Calculated properties

In2O3 (Ia-3) with W on 3.12% of the In sites (9.5×10²⁰ cm⁻³), periodic array of neutral dopants, site beside 6 O, at the undoped r2SCAN lattice, site symmetry 2, no spin-orbit coupling
functional: HSE06 on r2SCAN geometries
remark: not checked against measurements; another form is close in energy, and other methods may prefer it
doping-induced valence band edge shift (aligned at the host cores): -0.057 eV
unfolded spectral weight of the valence band maximum: 93 %
W character of the VBM: 0.0 %
minority-spin VBM minus majority-spin VBM: 0.021 eV
ΔE$_{CBM}$ (doped minus undoped, host cores aligned): -0.083 eV
spectral weight retained by the conduction band edge: 94 %

gas-phase reaction Si(NMe2)3(NSi2H6) → Si(NMe2)3 + NSi2H6, NSi2H6: disilylamido
functional: a collision-limit estimate on CCSD(T)//PBE0-D3(BJ)
remark: not checked against measurements
log₁₀ of the upper-bound high-pressure-limit rate coefficient in s⁻¹ at 200 °C: -34.4
log₁₀ of the upper-bound high-pressure-limit rate coefficient in s⁻¹ at 300 °C: -24.7
log₁₀ of the upper-bound high-pressure-limit rate coefficient in s⁻¹ at 400 °C: -17.9